Computed values

Pd2SnGe (space group Pmn21) by LDA => calculated energy band gap 0.0 eV